r²SCAN run on ordered Hf0.6Ti0.4N (space group #139) finished: density of electronic states g(E) within roughly 0.4 eV on either side of the Fermi level = 0.389 states/eV per atom